Computed values

At the GGA-PBEsol level, the neutral V_{Bi} defect in CaBi2O6 (space group P-31m) (27-atom cell, from the pure elements) shows a formation energy E_f of 6.49 eV.
At the GGA-PBEsol level, the neutral Zn_{Nb} defect in Nb2Pd9Zn (space group P4/mmm) (24-atom cell, from the pure elements) shows a formation energy E_f of 0.35 eV.
At the r2SCAN+rVV10+SOC level, the neutral Si_{i} defect in Zr3Ni4Si4 (space group Immm) (33-atom cell, from the pure elements) (remark: doubtful: it includes the strain energy of another functional's geometry) shows a formation energy E_f of 2.30 eV.
According to DFT-LDA, the neutral S_{Se} defect (site 2 of 5) in W3Mo2S5Se5 (space group Cm) (30-atom cell, from the pure elements) (remark: doubtful: it includes the strain energy of another functional's geometry) has a formation energy E_f of -0.47 eV.
At the HSE level, a neutral Ga vacancy (site 2 of 3) in Ga5AlP2Sb4 (space group P1) (24-atom cell, from the pure elements) (remark: doubtful: it includes the strain energy of another functional's geometry) shows a formation energy E_f of 3.30 eV.
At the GGA-PBEsol level, a neutral Pb vacancy (next to 2 S, 3 Se and 1 Te) in Pb5SSe3Te (space group Cm) (30-atom cell, from the pure elements) (remark: doubtful) shows a formation energy E_f of 1.81 eV.
According to HSE, the neutral V_{Zn} defect (12-fold site) in ScCu2Zn10 (space group P-1) (26-atom cell, from the pure elements) (remark: doubtful: it includes the strain energy of another functional's geometry) has a formation energy E_f of 1.01 eV.
At the r²SCAN level, the neutral Al_{In} defect in Sc3In2AlN6 (space group P-3m1) (36-atom cell, from the pure elements) shows a formation energy E_f of -2.47 eV.
At the DFT-LDA level, the neutral V_{La} defect in La2Ni4GeSi3 (space group P-4m2) (30-atom cell, from the pure elements) (remark: doubtful: it includes the strain energy of another functional's geometry) shows a formation energy E_f of 5.02 eV.
At the r2SCAN+SOC level, a neutral Te vacancy (next to 1 Cd and 3 Zn) in Mg2CdZnTe4 (space group R3m) (32-atom cell, from the pure elements) (remark: doubtful: it includes the strain energy of another functional's geometry) shows a formation energy E_f of 3.03 eV.
At the PET-OMAD-S (machine-learned potential) level, a neutral Zn vacancy (site 1 of 2) in Sc2Zn3Si (space group Fmmm) (36-atom cell, from the pure elements) shows a formation energy E_f of 1.37 eV.
At the OFR2 level, the neutral Nb_{Ru} defect (next to 4 Al, 3 Nb and 1 Ti) in Ti2NbRu6Al3 (space group P-3m1) (36-atom cell, from the pure elements) (remark: doubtful: it includes the strain energy of another functional's geometry) shows a formation energy E_f of 1.59 eV.
According to r2SCAN+SOC, the neutral Si_{Cu} defect in La2CuZnSi2 (space group P-6m2) (24-atom cell, from the pure elements) has a formation energy E_f of -0.95 eV.
At the r²SCAN level, the neutral V_{Si} defect (6-fold site) in HfGe3Si2N8 (space group R3m) (28-atom cell, from the pure elements) shows a formation energy E_f of 9.62 eV.
At the SOGGA level, the neutral V_{Sn} defect in Rb4Zn2PbSn (space group Amm2) (32-atom cell, from the pure elements) (remark: doubtful: it includes the strain energy of another functional's geometry) shows a formation energy E_f of 1.73 eV.
According to r2SCAN+D3(BJ), the neutral P_{i} defect in CsCaP (space group P4/nmm) (48-atom cell, from the pure elements) (remark: doubtful: it includes the strain energy of another functional's geometry) has a formation energy E_f of 0.54 eV.